Computed values

Formula  Symmetry  Case  Method  Remark  Result
Ru  P63/mmc  P migration by the interstitial mechanism, in the fastest direction, along [001]  r²SCAN + harmonic transition-state theory  not checked against measurements; the small cell strains the interstitial, raising its energy; the small cell strains the saddle, raising its energy; most of the impurity would be trapped at vacancies, so a measured diffusivity would be lower  log10 diffusivity (m²/s, T = 100 °C) -19.0; log10 diffusivity (m²/s, T = 400 °C) -13.4; log10 diffusivity (m²/s, T = 800 °C) -10.8; effective activation energy of diffusivity, −k_B d(ln D)/d(1/T), at 400 °C 0.93 eV; log10 D_0 (D_0 in m²/s, T = 400 °C) -6.4
WN  Pm-3m  H migration by the interstitial mechanism, no tunneling  RPBE + harmonic transition-state theory on rescaled r²SCAN geometries and vibrations  not checked against measurements  log10 diffusivity (m²/s, T = 100 °C) -28.1; log10 diffusivity (m²/s, T = 400 °C) -17.9; log10 diffusivity (m²/s, T = 800 °C) -13.2; effective activation energy of diffusivity, −k_B d(ln D)/d(1/T), at 400 °C 1.69 eV; log10 D_0 (D_0 in m²/s, T = 400 °C) -5.3
additional O atom in a-Ru37Ta37N26  -  average over simulation cells, without tunneling correction  r²SCAN + harmonic transition-state theory  not checked against measurements; an unconverged hop may be higher; for H in metallic glasses such barriers are mostly above the measured ones; a learned potential made the glass; may be off by several orders of magnitude  base-10 logarithm of the diffusivity in m²/s at 25 °C -48.2; base-10 logarithm of the diffusivity in m²/s at 100 °C -39.8; base-10 logarithm of the diffusivity in m²/s at 400 °C -25.1
Ti2N  P42/mnm  O migration by the interstitial mechanism, in the fastest direction, along [001]  r²SCAN+rVV10 + harmonic transition-state theory on rescaled r²SCAN geometries and vibrations  not checked against measurements; one saddle of the network is mostly a move of host atoms, with an assumed prefactor  log10 diffusivity (m²/s, T = 100 °C) -13.9; log10 diffusivity (m²/s, T = 400 °C) -10.7; log10 diffusivity (m²/s, T = 800 °C) -9.3; effective activation energy of diffusivity, −k_B d(ln D)/d(1/T), at 400 °C 0.52 eV; log10 D_0 (D_0 in m²/s, T = 400 °C) -6.8